formula; space group; method; bulk modulus B [GPa]
TiMo2SiC4; P3m1, trigonal; PBEsol; 210